{"compound": "tetragonal MgTaRh2 (110)", "space_group": "P4/mmm", "system": "6.4 Å thick", "method": "PBEsol", "surface energy [J/m²]": 2.04}